Within r²SCAN, rhombohedral MgO8Rh3Zn2 (R-3m) is found to have a V/N of 10.8 A^3/atom. Within r2SCAN+rVV10, hexagonal HgKSb (P6_3/mmc) is found to have a V/N of 33.4 A^3/atom. K2Li2PuS4 (C2/m) was studied in r²SCAN, where its V/N equals 23.2 A^3/atom. Within r2SCAN+rVV10, monoclinic Br3ClTc (Cc) is found to have a V/N of 27.9 A^3/atom. Within r²SCAN, Zr3TiSn (P21/c) is found to have a V/N of 21.7 A^3/atom. Within r²SCAN, orthorhombic LaRuSn2 (Cmcm) is found to have a V/N of 25.0 A^3/atom. monoclinic Ag2GaZn8 (C2/m) was studied in r²SCAN, where its V/N equals 15.1 A^3/atom. LaIrSnH2 (P63/mmc) was studied in r²SCAN, where its V/N equals 15.8 A^3/atom. monoclinic Ac3LiO9V2 (C2) was studied in r2SCAN+U, where its V/N equals 12.2 A^3/atom. Within r²SCAN, tetragonal Mg4PbSi (P4/mmm) is found to have a V/N of 23.8 A^3/atom. Within r2SCAN+rVV10, CsPb2BiBr8 (P2/m) is found to have a V/N of 38.3 A^3/atom. monoclinic C10H24N2O2 (P2_1) was studied in r2SCAN+rVV10, where its V/N equals 7.4 A^3/atom. orthorhombic CuS4Y6 (Cmcm) was studied in r²SCAN, where its V/N equals 22.7 A^3/atom. monoclinic InSe3V (P2_1/m) was studied in r²SCAN, where its V/N equals 24.1 A^3/atom. PbTe3 (P4/nmm) was studied in r2SCAN+rVV10, where its V/N equals 32.9 A^3/atom. Within r²SCAN, orthorhombic C4KLaN8Si (P2_12_12) is found to have a V/N of 16.6 A^3/atom.